Relaxed structures from a DFT study of interstitial O near the interface of SiO2 on Si(111)

They can include metastable forms and reference structures, such as a clean host or a free molecule. Learned potentials proposed many of the starting structures, and made any amorphous part.

A periodic cell (H6O86Si182, charge -2), relaxed in r2SCAN:
274
Lattice="11.5491 0 0 0 13.3358 0 -0.2515 0.7446 30.4363" pbc="T T T"
Si 9.502 3.609 0.531
Si 7.576 0.183 0.612
Si 9.555 10.246 0.649
Si 5.57 10.317 0.634
Si 11.4 0.269 0.685
Si 1.918 3.438 0.74
Si 0.005 6.878 0.731
Si 3.724 6.911 0.712
Si 1.822 10.266 0.71
Si 3.742 0.375 0.79
Si 5.639 3.593 0.809
Si 7.594 6.843 0.841
Si 7.555 9.161 1.328
Si 7.611 2.448 1.37
Si 11.418 2.498 1.428
Si 1.811 12.508 1.436
Si 1.872 5.706 1.489
Si 9.583 5.79 1.477
Si 3.726 9.138 1.492
Si 11.46 9.124 1.472
Si 5.642 12.502 1.478
Si 9.504 12.459 1.463
Si 5.633 5.811 1.574
Si 3.789 2.494 1.749
Si 7.595 9.164 3.733
Si 7.624 2.474 3.764
Si 11.448 2.497 3.807
Si 1.855 5.776 3.849
Si 9.568 5.802 3.83
Si 11.457 9.144 3.825
Si 3.756 9.155 3.841
Si 1.824 12.5 3.808
Si 5.671 12.497 3.836
Si 9.524 12.483 3.818
Si 5.665 5.825 3.904
Si 3.771 2.493 4.037
Si 9.532 1.375 4.601
Si 7.623 4.7 4.591
Si 11.47 4.698 4.645
Si 1.833 8.022 4.603
Si 9.514 8.046 4.582
Si 5.694 8.065 4.622
Si 3.743 11.385 4.621
Si 7.599 11.367 4.594
Si 11.453 11.375 4.603
Si 1.803 1.369 4.653
Si 5.725 1.369 4.657
Si 3.762 4.725 4.728
Si 1.823 1.377 7.01
Si 5.722 1.38 7.003
Si 9.543 1.388 6.965
Si 7.632 4.723 6.954
Si 11.477 4.718 6.993
Si 1.847 8.045 6.959
Si 5.704 8.072 6.981
Si 9.535 8.057 6.958
Si 3.762 11.394 6.984
Si 7.62 11.38 6.959
Si 11.462 11.388 6.963
Si 3.773 4.731 7.053
Si 1.831 10.268 7.748
Si 3.775 0.284 7.774
Si 7.635 0.26 7.769
Si 11.446 0.265 7.784
Si 1.841 3.606 7.791
Si 5.72 3.612 7.765
Si 9.545 3.612 7.756
Si 7.618 6.946 7.77
Si 3.776 6.962 7.778
Si 11.469 6.95 7.755
Si 5.696 10.291 7.772
Si 9.543 10.278 7.763
Si 3.789 0.299 10.139
Si 7.638 0.275 10.121
Si 11.455 0.278 10.142
Si 1.856 3.623 10.137
Si 5.738 3.626 10.11
Si 9.557 3.633 10.107
Si -0.057 6.963 10.117
Si 3.787 6.963 10.126
Si 7.63 6.964 10.141
Si 1.837 10.273 10.104
Si 5.711 10.302 10.131
Si 9.558 10.296 10.131
Si -0.083 2.515 10.896
Si 3.807 2.546 10.893
Si 7.653 2.498 10.896
Si 1.869 5.847 10.92
Si 5.7 5.837 10.921
Si 9.57 5.86 10.897
Si -0.084 9.171 10.943
Si 3.775 9.188 10.885
Si 7.639 9.196 10.929
Si 1.851 12.497 10.868
Si 5.715 12.519 10.936
Si 9.532 12.509 10.965
Si -0.068 2.531 13.24
Si 7.678 2.509 13.245
Si 3.831 2.588 13.241
Si 9.597 5.879 13.249
Si 3.781 9.195 13.225
Si 1.861 12.497 13.208
Si 5.704 5.838 13.284
Si 1.892 5.856 13.285
Si -0.086 9.174 13.32
Si 7.655 9.215 13.295
Si 5.725 12.536 13.303
Si 9.52 12.531 13.34
Si 1.902 1.417 13.854
Si 5.73 1.454 14.032
Si -0.04 4.748 14.047
Si 7.68 4.742 13.96
Si 5.714 8.087 13.966
Si -0.081 11.425 14.033
Si 3.785 11.405 14.023
Si 9.588 1.433 14.129
Si 1.879 8.08 14.054
Si 3.785 4.77 14.204
Si 9.526 8.062 14.159
Si 7.603 11.409 14.208
Si 1.951 1.408 16.14
Si 7.718 4.727 16.277
Si 5.717 8.094 16.283
Si 5.731 1.491 16.376
Si 0 4.776 16.399
Si 1.896 8.094 16.404
Si -0.105 11.443 16.373
Si 3.771 11.402 16.367
Si 9.625 1.474 16.522
Si 9.499 8.023 16.565
Si 7.572 11.411 16.636
Si 3.794 4.79 16.659
Si 3.824 13.641 17.034
Si 1.805 10.33 17.106
Si 0.087 13.69 17.073
Si 1.833 3.507 17.181
Si 5.831 3.716 17.206
Si 7.471 6.855 17.204
Si -0.016 6.994 17.2
Si 9.57 10.286 17.249
Si 7.62 13.736 17.198
Si 9.636 3.744 17.273
Si 3.861 7.113 17.313
Si 5.58 10.212 17.289
H 3.776 13.663 18.513
O 0.541 0.509 18.657
O 1.539 3.031 18.75
O 6.938 6.522 18.743
O 1.703 10.349 18.734
O 7.427 0.713 18.805
O 6.189 3.947 18.802
O 9.744 3.976 18.905
O 4.111 7.506 18.906
O 5.213 9.915 18.875
O 9.8 10.249 18.879
Si 0.214 6.874 19.537
Si 1.217 1.666 19.579
Si 6.582 5.246 19.727
H 1.252 5.876 19.881
Si 4.576 8.765 19.876
O 10.293 6.338 20.05
O 8.07 11.865 19.992
O 0.667 8.33 20.132
Si 1.657 9.626 20.178
Si 8.961 10.539 20.24
Si 8.066 13.461 20.163
O 9.577 0.654 20.318
O 2.564 1.096 20.252
Si 9.557 4.892 20.257
O 7.968 4.981 20.52
O 7.947 9.357 20.543
O 3.186 9.263 20.562
O 5.33 5.439 20.714
O 0.195 1.947 20.783
O 5.635 8.441 21.04
O 1.085 10.721 21.209
O 7.275 0.614 21.444
O 10 10.753 21.445
Si 10.645 0.982 21.481
O 4.775 1.247 21.527
O 10.228 4.216 21.536
Si 3.193 1.402 21.708
Si 6.984 9.026 21.835
Si -0.165 11.319 22.035
O 11.322 12.937 21.973
O 2.781 2.898 22.182
Si 6.024 0.771 22.436
Si 5.168 5.587 22.351
O 6.498 10.423 22.537
O 10.015 1.87 22.686
O 3.774 6.372 22.685
O 1.211 6.586 22.667
O 6.452 6.363 22.791
O 7.861 8.186 22.85
O 2.619 13.701 22.823
Si 10.479 3.429 22.922
O 5.215 4.089 22.983
H 0.384 6.835 23.087
O 5.671 12.727 23.137
O 0.482 3.382 23.274
O 6.387 1.856 23.545
Si 2.044 3.317 23.574
Si 2.477 6.235 23.636
O -0.018 10.828 23.553
Si 6.127 11.321 23.811
O 9.795 4.187 24.143
Si 7.004 7.24 24.104
Si 5.982 3.296 24.158
O 2.499 4.715 24.174
Si 2.283 0.614 24.4
O 2.382 2.194 24.684
O 7.356 3.861 24.748
O 8.349 6.366 24.672
O 4.834 10.941 24.702
O 0.755 13.543 24.684
O 7.36 11.672 24.826
O 6.438 8.524 24.852
O 2.295 10.806 24.882
H 9.864 13.015 24.863
Si 8.604 4.836 25.036
O 2.312 7.09 25.007
Si 0.713 10.534 24.955
O 5.765 6.09 25.08
O 0.553 8.986 25.327
O 3.34 13.141 25.31
O 4.963 3.02 25.384
Si 3.585 11.544 25.496
Si 11.106 13.002 25.629
Si 1.456 7.893 26.101
O 0.034 11.503 26.062
Si 7.546 11.891 26.407
O 9.051 4.653 26.606
Si 5.727 6.096 26.648
O 7.561 13.461 26.819
O 8.954 11.231 26.88
O 10.918 13.917 26.941
Si 5.077 3.217 26.973
O 0.336 7.088 26.983
O 3.776 11.312 27.095
O 6.997 6.918 27.206
O 2.492 8.528 27.176
O 5.858 4.586 27.301
O 4.36 6.67 27.328
O 6.378 11.202 27.259
O 5.821 1.946 27.65
O 3.599 3.274 27.618
O 8.382 2.407 27.803
O 10.853 3.107 27.793
O 10.628 9.332 27.832
Si 7.258 1.276 27.907
O 1.506 1.746 27.934
Si 9.34 3.695 27.854
Si -0.095 1.627 28.029
Si 3.78 7.988 28.003
Si 5.024 10.739 27.954
O 9.45 7.011 28.12
Si 10.887 7.738 28.082
O 4.906 9.14 28.085
Si 9.289 10.217 28.081
Si 7.933 7.571 28.273
O 8.053 9.188 28.273
Si 2.638 2.604 28.696
O 9.18 4.406 29.32
O 9.443 11.082 29.448
O 7.288 14.018 29.422
O 11.03 1.047 29.484
O 0.005 7.562 29.546
O 3.33 7.638 29.522
O 5.035 11.322 29.471
O 3.453 1.545 29.632
O 1.934 3.785 29.588
O 7.272 7.19 29.696
H 1.582 10.983 29.654
H 5.213 4.362 29.769

A periodic cell (H6O86Si182, charge -2), relaxed in r2SCAN:
274
Lattice="11.5491 0 0 0 13.3358 0 -0.2515 0.7446 30.4363" pbc="T T T"
Si 9.541 3.635 0.543
Si 5.586 10.343 0.633
Si 9.586 10.277 0.648
Si 7.597 0.197 0.657
Si 11.442 0.292 0.681
Si 0.01 6.9 0.706
Si 3.746 6.926 0.694
Si 1.842 10.282 0.707
Si 3.767 0.395 0.793
Si 1.935 3.458 0.756
Si 5.662 3.605 0.811
Si 7.612 6.854 0.804
Si 7.578 9.176 1.297
Si 7.639 2.469 1.373
Si 11.441 2.512 1.447
Si 1.839 12.522 1.442
Si 1.884 5.732 1.47
Si 9.596 5.814 1.477
Si 11.48 9.139 1.469
Si 3.746 9.15 1.485
Si 5.657 12.518 1.501
Si 9.541 12.483 1.47
Si 5.654 5.827 1.558
Si 3.81 2.51 1.756
Si 7.608 9.169 3.713
Si 7.64 2.481 3.767
Si 11.461 2.5 3.819
Si 1.865 5.786 3.834
Si 9.577 5.812 3.829
Si 11.47 9.148 3.822
Si 3.768 9.157 3.836
Si 1.84 12.503 3.813
Si 9.545 12.49 3.824
Si 5.68 5.832 3.891
Si 5.68 12.5 3.852
Si 3.785 2.498 4.042
Si 9.543 1.378 4.61
Si 7.632 4.706 4.59
Si 11.481 4.706 4.641
Si 1.844 8.026 4.601
Si 5.707 8.07 4.612
Si 9.522 8.054 4.579
Si 3.753 11.384 4.629
Si 7.614 11.368 4.59
Si 11.469 11.377 4.608
Si 1.817 1.371 4.659
Si 5.738 1.374 4.665
Si 3.772 4.734 4.717
Si 1.828 1.37 7.015
Si 5.725 1.374 7.01
Si 9.546 1.382 6.971
Si 3.777 4.728 7.044
Si 7.634 4.719 6.953
Si 11.481 4.716 6.989
Si 1.851 8.04 6.958
Si 5.709 8.066 6.973
Si 9.537 8.054 6.955
Si 3.764 11.385 6.991
Si 7.626 11.371 6.956
Si 11.467 11.38 6.967
Si 7.637 0.25 7.773
Si 3.776 0.274 7.784
Si 11.449 0.256 7.789
Si 1.844 3.602 7.788
Si 5.72 3.608 7.765
Si 9.547 3.608 7.755
Si 7.62 6.941 7.769
Si 11.47 6.947 7.755
Si 3.779 6.957 7.776
Si 1.832 10.259 7.757
Si 5.699 10.282 7.772
Si 9.546 10.27 7.769
Si 7.632 0.255 10.125
Si 11.447 0.258 10.147
Si 1.849 3.609 10.134
Si 5.73 3.612 10.111
Si 9.551 3.618 10.105
Si 3.783 6.948 10.124
Si 7.622 6.949 10.14
Si -0.064 6.95 10.118
Si 1.829 10.255 10.113
Si 5.705 10.282 10.132
Si 9.551 10.278 10.137
Si 3.779 0.279 10.15
Si -0.091 2.496 10.893
Si 3.797 2.529 10.894
Si 7.646 2.48 10.893
Si 1.862 5.832 10.918
Si 5.692 5.822 10.925
Si 9.561 5.846 10.896
Si 3.768 9.17 10.891
Si 7.63 9.178 10.937
Si 1.837 12.475 10.886
Si 5.706 12.496 10.94
Si 11.456 9.154 10.957
Si 9.523 12.489 10.974
Si -0.083 2.503 13.236
Si 7.664 2.481 13.241
Si 3.814 2.562 13.241
Si 9.581 5.858 13.246
Si 3.766 9.168 13.231
Si 1.833 12.463 13.229
Si 1.879 5.834 13.281
Si 5.69 5.814 13.288
Si -0.105 9.147 13.337
Si 7.638 9.187 13.304
Si 5.708 12.5 13.306
Si 9.499 12.498 13.35
Si 1.885 1.388 13.853
Si 5.714 1.419 14.019
Si -0.056 4.721 14.031
Si 7.667 4.714 13.955
Si 5.696 8.06 13.981
Si 3.765 11.375 14.033
Si 9.572 1.402 14.126
Si 1.864 8.053 14.064
Si -0.114 11.391 14.074
Si 3.768 4.745 14.203
Si 9.505 8.033 14.173
Si 7.583 11.376 14.225
Si 1.927 1.368 16.138
Si 7.7 4.68 16.27
Si 5.691 8.059 16.3
Si 5.71 1.436 16.357
Si -0.022 4.741 16.377
Si 1.878 8.055 16.414
Si 3.741 11.357 16.377
Si 11.383 11.386 16.426
Si 9.603 1.428 16.516
Si 9.467 7.979 16.58
Si 3.771 4.758 16.655
Si 7.537 11.362 16.656
Si 3.8 13.599 17.026
Si 1.769 10.292 17.113
Si 0.065 13.643 17.074
Si 1.806 3.476 17.164
Si 5.803 3.657 17.167
Si 7.437 6.8 17.209
Si -0.041 6.952 17.185
Si 7.598 13.686 17.194
Si 9.626 3.694 17.258
Si 3.841 7.077 17.342
Si 5.542 10.17 17.321
Si 9.501 10.219 17.338
H 3.763 13.636 18.505
O 0.532 0.484 18.65
O 1.492 3.021 18.732
O 6.879 6.438 18.729
O 1.665 10.322 18.737
O 7.407 0.66 18.796
O 6.164 3.851 18.761
O 9.778 3.909 18.887
O 4.09 7.46 18.927
O 5.166 9.872 18.893
O 9.632 10.112 18.963
Si 0.18 6.829 19.519
Si 1.191 1.655 19.566
Si 6.554 5.143 19.696
H 1.217 5.834 19.872
Si 4.561 8.717 19.928
O 10.259 6.285 20.014
O 7.99 11.804 20.018
O 0.623 8.289 20.102
O 2.56 1.119 20.224
Si 9.546 4.832 20.23
Si 1.617 9.581 20.176
Si 8.033 13.394 20.159
O 9.55 0.583 20.304
O 7.953 4.864 20.446
Si 8.803 10.428 20.357
O 3.139 9.222 20.56
O 5.291 5.275 20.687
O 7.804 9.291 20.744
O 0.161 1.918 20.766
O 5.577 8.391 21.095
O 1.023 10.665 21.203
O 7.246 0.62 21.42
Si 10.617 0.939 21.459
O 4.768 1.361 21.526
O 10.212 4.187 21.529
O 9.931 10.746 21.475
Si 3.176 1.464 21.676
Si 11.33 11.289 22.021
O 11.317 12.911 21.956
O 2.698 2.95 22.121
Si 6.859 8.892 22.179
Si 5.204 5.427 22.324
Si 6.002 0.802 22.406
O 1.36 6.745 22.601
O 6.706 10.513 22.632
O 9.982 1.829 22.66
O 6.662 5.908 22.697
O 3.898 6.323 22.709
O 8.09 7.943 22.79
O 2.629 13.749 22.791
Si 10.434 3.387 22.91
H 0.538 7.056 22.988
O 5.093 3.974 23.064
O 5.582 12.761 23.084
O 0.428 3.357 23.308
Si 2.003 3.356 23.54
O 6.421 1.817 23.57
Si 2.558 6.29 23.608
O 5.995 8.332 23.604
O -0.022 10.85 23.555
Si 7.038 7.053 23.829
Si 6.151 11.427 23.801
O 9.712 4.118 24.128
O 2.427 4.769 24.129
Si 5.957 3.225 24.2
Si 2.315 0.661 24.368
O 2.417 2.244 24.641
O 8.313 6.34 24.738
O 4.897 10.97 24.734
O 0.794 13.582 24.677
O 7.284 3.869 24.817
Si 0.743 10.57 24.934
O 2.328 10.848 24.858
O 7.343 11.831 24.859
H 9.898 13.062 24.877
O 5.814 6.304 25.008
O 2.376 7.126 25
Si 8.575 4.801 25.056
O 0.593 9.018 25.3
O 3.382 13.185 25.268
O 4.979 2.954 25.464
Si 3.616 11.59 25.473
Si 11.151 13.039 25.625
Si 1.489 7.924 26.073
O 0.073 11.536 26.054
Si 7.546 11.994 26.439
O 9.056 4.623 26.62
Si 5.759 6.229 26.573
O 8.952 11.309 26.894
O 7.541 13.553 26.872
O 10.981 13.955 26.943
Si 5.134 3.314 27.018
O 0.357 7.128 26.956
O 6.965 7.156 27.128
O 3.785 11.382 27.085
O 5.904 4.72 27.212
O 2.491 8.578 27.175
O 4.373 6.754 27.251
O 6.392 11.25 27.274
O 3.671 3.389 27.696
O 5.913 2.119 27.784
O 10.931 3.152 27.797
O 10.642 9.383 27.797
O 1.582 1.8 27.898
O 8.495 2.4 27.938
Si 9.413 3.717 27.886
Si 7.301 1.344 27.993
Si -0.018 1.668 28.019
O 9.446 7.069 28.031
Si 10.893 7.784 28.036
Si 3.789 8.041 27.982
Si 5.021 10.808 27.955
O 4.907 9.204 28.063
Si 9.326 10.291 28.084
Si 7.948 7.653 28.248
O 8.089 9.267 28.323
Si 2.685 2.653 28.708
O 9.265 4.472 29.333
O 11.126 1.085 29.48
O -0.026 7.592 29.516
O 3.372 7.652 29.5
O 9.514 11.147 29.45
O 5.025 11.373 29.477
O 7.291 14.011 29.472
O 3.484 1.573 29.637
O 1.94 3.8 29.608
O 7.301 7.194 29.654
H 1.599 11.001 29.652
H 5.234 4.371 29.771

A periodic cell (H6O86Si182), relaxed in r2SCAN:
274
Lattice="11.5491 0 0 0 13.3358 0 -0.2515 0.7446 30.4363" pbc="T T T"
Si 7.586 0.161 0.629
Si 9.528 3.592 0.589
Si 11.42 0.237 0.682
Si 1.96 3.419 0.692
Si 0.018 6.859 0.727
Si 1.844 10.248 0.713
Si 9.568 10.228 0.655
Si 5.591 10.289 0.685
Si 3.772 0.358 0.759
Si 5.664 3.577 0.804
Si 3.735 6.924 0.757
Si 7.606 6.822 0.869
Si 7.627 2.427 1.387
Si 11.461 2.474 1.41
Si 7.577 9.138 1.352
Si 1.838 12.494 1.422
Si 1.887 5.681 1.475
Si 9.6 5.778 1.502
Si 3.736 9.136 1.543
Si 11.478 9.106 1.465
Si 9.519 12.44 1.465
Si 5.655 12.485 1.493
Si 5.64 5.792 1.581
Si 3.811 2.471 1.729
Si 7.631 2.453 3.777
Si 11.468 2.476 3.796
Si 1.862 5.754 3.841
Si 7.605 9.143 3.753
Si 11.465 9.125 3.822
Si 1.838 12.484 3.799
Si 5.677 12.481 3.849
Si 9.532 12.463 3.82
Si 5.67 5.804 3.912
Si 9.576 5.788 3.851
Si 3.762 9.142 3.88
Si 3.78 2.473 4.022
Si 1.815 1.349 4.649
Si 9.547 1.356 4.593
Si 7.627 4.681 4.598
Si 11.48 4.675 4.643
Si 1.835 7.999 4.606
Si 5.7 8.044 4.633
Si 9.525 8.03 4.594
Si 3.748 11.375 4.635
Si 7.606 11.35 4.598
Si 11.465 11.358 4.594
Si 5.729 1.352 4.663
Si 3.765 4.702 4.724
Si 1.826 1.358 7.009
Si 5.72 1.362 7.008
Si 9.547 1.367 6.958
Si 7.631 4.702 6.96
Si 11.479 4.696 6.992
Si 1.844 8.023 6.961
Si 9.538 8.04 6.967
Si 5.705 8.05 6.989
Si 3.761 11.38 6.993
Si 7.621 11.362 6.961
Si 11.465 11.37 6.956
Si 3.771 4.708 7.051
Si 1.829 10.249 7.744
Si 7.636 0.243 7.765
Si 11.447 0.246 7.779
Si 3.773 0.267 7.784
Si 1.84 3.584 7.793
Si 5.716 3.593 7.769
Si 9.545 3.589 7.751
Si 3.773 6.94 7.775
Si 7.618 6.926 7.773
Si 11.468 6.928 7.756
Si 5.694 10.273 7.771
Si 9.544 10.262 7.762
Si 3.78 0.28 10.149
Si 7.63 0.256 10.118
Si 11.447 0.258 10.139
Si 1.847 3.601 10.139
Si 5.726 3.605 10.115
Si 9.55 3.606 10.101
Si -0.065 6.942 10.117
Si 3.778 6.941 10.123
Si 7.622 6.943 10.142
Si 1.829 10.256 10.099
Si 5.701 10.283 10.129
Si 9.551 10.279 10.129
Si 3.794 2.525 10.902
Si 7.643 2.477 10.894
Si 11.456 2.492 10.898
Si 1.859 5.826 10.917
Si 5.689 5.817 10.919
Si 9.561 5.832 10.884
Si -0.09 9.155 10.936
Si 3.763 9.168 10.876
Si 7.628 9.179 10.921
Si 1.838 12.478 10.871
Si 5.708 12.5 10.937
Si 9.522 12.491 10.962
Si -0.084 2.507 13.244
Si 7.66 2.485 13.244
Si 9.582 5.845 13.229
Si 3.761 9.176 13.215
Si 1.837 12.478 13.212
Si 3.809 2.563 13.251
Si 1.876 5.836 13.281
Si 5.687 5.817 13.281
Si -0.097 9.159 13.31
Si 7.637 9.199 13.285
Si 5.711 12.515 13.306
Si 9.501 12.513 13.338
Si 1.88 1.393 13.872
Si 5.712 1.433 14.037
Si -0.056 4.726 14.04
Si 7.663 4.718 13.951
Si 1.862 8.06 14.046
Si 5.694 8.069 13.95
Si -0.107 11.407 14.04
Si 3.766 11.386 14.009
Si 9.568 1.412 14.13
Si 9.513 8.032 14.104
Si 3.765 4.75 14.199
Si 7.59 11.388 14.213
Si 1.923 1.384 16.164
Si 7.699 4.705 16.268
Si 5.69 8.082 16.266
Si 3.744 11.388 16.349
Si 5.706 1.473 16.383
Si -0.019 4.756 16.393
Si 1.871 8.078 16.398
Si 11.408 11.428 16.386
Si 9.596 1.456 16.526
Si 9.484 7.986 16.486
Si 3.764 4.77 16.652
Si 7.564 11.39 16.651
Si 3.802 13.618 17.043
Si 7.463 6.852 17.149
Si 1.776 10.318 17.086
Si 0.051 13.675 17.101
Si 1.804 3.489 17.191
Si 5.803 3.707 17.194
Si -0.048 6.977 17.182
Si 9.55 10.21 17.229
Si 7.592 13.721 17.211
Si 9.62 3.726 17.268
Si 3.836 7.092 17.295
Si 5.553 10.205 17.261
H 3.769 13.611 18.523
O 0.459 0.513 18.706
O 6.969 6.557 18.719
O 1.65 10.353 18.718
O 7.384 0.712 18.828
O 1.495 3.027 18.767
O 6.148 3.975 18.8
O 9.746 3.959 18.908
O 4.096 7.489 18.902
O 5.165 9.922 18.861
O 9.769 9.958 18.861
Si 0.189 6.88 19.515
Si 1.191 1.661 19.593
Si 6.604 5.275 19.671
H 1.262 5.914 19.848
Si 4.491 8.783 19.827
O 8.609 12.023 19.809
O 10.306 6.301 20.102
O 0.605 8.341 20.14
O 2.562 1.107 20.245
Si 1.596 9.634 20.156
Si 9.064 10.533 20.19
Si 8.112 13.506 20.151
Si 9.55 4.86 20.254
O 9.393 1.065 20.512
O 7.958 4.989 20.503
O 3.119 9.254 20.542
O 7.755 9.683 20.562
O 5.383 5.544 20.701
O 0.234 1.932 20.861
O 5.532 8.546 21.07
O 1.085 10.754 21.199
O 7.134 13.481 21.414
O 4.782 1.276 21.507
O 10.045 10.524 21.457
Si 10.623 1.044 21.552
O 10.131 4.161 21.571
Si 3.194 1.426 21.691
Si 6.733 9.391 21.766
O 11.119 12.879 21.874
Si 11.354 11.282 22.019
O 2.841 2.935 22.175
Si 5.262 5.661 22.309
Si 6.041 0.798 22.382
O 1.398 6.648 22.602
O 6.173 10.683 22.551
O 6.635 6.37 22.771
O 3.959 6.52 22.771
O 2.616 13.748 22.828
O 10.217 1.88 22.884
O 7.758 8.683 22.876
Si 10.56 3.474 22.957
O 5.281 4.206 23.018
H 0.536 6.861 22.965
O 6.661 2.024 23.217
O 0.569 3.679 23.202
O 5.565 13.029 23.436
Si 2.102 3.411 23.544
Si 2.6 6.305 23.639
O -0.008 10.868 23.553
Si 5.999 11.555 23.901
Si 6.08 3.27 24.056
O 2.68 4.774 24.142
O 9.862 4.179 24.215
Si 6.976 6.91 24.24
O 6.999 8.565 24.152
Si 2.228 0.673 24.392
O 0.703 13.566 24.63
O 2.301 2.262 24.662
O 7.34 3.959 24.769
O 8.388 6.319 24.774
O 4.789 11.023 24.816
O 7.326 11.677 24.834
H 9.818 13.028 24.86
O 2.348 7.133 25.014
Si 0.689 10.562 24.968
O 2.274 10.832 24.955
Si 8.687 4.758 25.128
O 5.074 2.826 25.249
O 5.705 6.454 25.153
O 0.536 9.002 25.306
O 3.248 13.213 25.36
Si 3.51 11.63 25.594
Si 11.071 13.034 25.608
Si 1.437 7.914 26.091
O -0.003 11.537 26.057
Si 7.547 11.91 26.424
O 9.072 4.611 26.684
Si 5.67 6.141 26.745
Si 5.078 3.13 26.844
O 7.595 13.477 26.816
O 0.319 7.085 26.948
O 8.936 11.206 26.864
O 10.907 13.966 26.908
O 5.787 4.573 27.08
O 6.979 6.935 27.218
O 2.451 8.549 27.186
O 3.741 11.408 27.184
O 6.354 11.239 27.257
O 4.309 6.681 27.394
O 3.605 3.181 27.485
O 5.882 1.97 27.613
O 10.617 9.317 27.817
Si 7.292 1.267 27.935
O 1.531 1.699 27.934
O 8.436 2.38 27.867
O 10.906 3.106 27.865
Si 9.391 3.664 27.949
Si -0.068 1.602 28.047
Si 3.735 8.045 28.033
O 4.894 9.164 27.953
Si 5.009 10.776 27.98
O 9.443 6.998 28.084
Si 10.886 7.726 28.074
Si 9.287 10.21 28.083
O 8.041 9.178 28.244
Si 7.946 7.567 28.31
Si 2.685 2.568 28.654
O 9.194 4.419 29.369
O 9.429 11.069 29.443
O 7.261 13.992 29.43
O 11.045 0.982 29.474
O 2.02 3.779 29.533
O -0.004 7.533 29.529
O 5.052 11.26 29.511
O 3.523 1.534 29.592
O 3.341 7.748 29.556
O 7.275 7.174 29.708
H 1.629 10.943 29.657
H 5.249 4.343 29.758
